Calculations on GaAlSTe2 (space group Cc) with DFT (r2SCAN) yield a density of 4.344 g/cm³, a nearest-neighbor distance averaged over all atoms of 2.388 Å, a length of lattice vector a of 6.998 Å, a lattice parameter b of 12.32 Å, a cell parameter along the c axis of 7.179 Å and an angle β between the conventional lattice vectors a and c of 108.4 °.
Calculations on Mg$_2$RhAl$_4$Ge$_2$ (space group C2/m) with hybrid DFT (HSE06) yield a DOS near E$_F$ (about ±0.4 eV) of 0.176 states/eV per atom.
Calculations on a S$_\text{P}$ center (site 1 of 5) in Al$_3$B$_5$P$_5$As$_3$ (space group P3m1) (sublattice concentration 1/15) with hybrid DFT (HSE06) yield a theoretical highest occupied to lowest unoccupied eigenvalue gap of 0.000 eV.
Calculations on the (100) surface of Cs2TiClBr5 (space group I4mm) (7.5 Å film) with DFT (r2SCAN) yield a surface energy γ of 0.10 J/m².
With AM05, we obtain for a neutral Nb-on-Sc antisite in ScNbPd6 (space group P4/mmm) (32-atom cell) a DOS near E$_F$ (about ±0.4 eV) of 0.778 states/eV per atom.
Calculations on Co$_2$NiCu$_2$ (space group I4mm) with vdW-DF-cx (remark: doubtful: it includes the strain energy of another functional's geometry) yield a ΔE$_f$ of 0.12 eV atom⁻¹.
With DFT (r2SCAN), we obtain for vanadium at the Nb position in a sheet of NbS$_2$ (sublattice concentration 1/12) (remark: doubtful: it includes the strain energy of another functional's geometry) a ΔE$_{sub}$ of 0.43 eV.
With DFT (r2SCAN), we obtain for a (1 0 0)-oriented surface of BaBiS$_2$F (space group P4/nmm) (10.3 Å thick) an E$_{vac}$ − E$_{CBM}$ of 4.36 eV.
Calculations on Zr substituting for Ti in TiNb2C2 (space group C2/c) (1 in 6) with DFT-PBEsol yield a DOS near E$_F$ (about ±0.4 eV) of 0.504 states/eV per atom.
Calculations on a P$_\text{As}$ center (site 2 of 3) in Sr$_2$MgCu$_3$As$_4$ (space group P-4m2) (sublattice concentration 1/16) with DFT (r2SCAN) yield a DOS near E$_F$ (about ±0.4 eV) of 0.156 states/eV per atom.
Calculations on a (1 1 0)-oriented surface of Y$_4$ScAg$_5$ (space group P4/mmm) (9.9 Å thick) with hybrid DFT (HSE06) (remark: doubtful: it includes the strain energy of another functional's geometry) yield a surface energy γ of 1.08 J/m².
Calculations on Sn5Ge2Si5 (space group Pm) with SevenNet-l3i5 (machine-learned potential) yield a bulk modulus K of 58 GPa.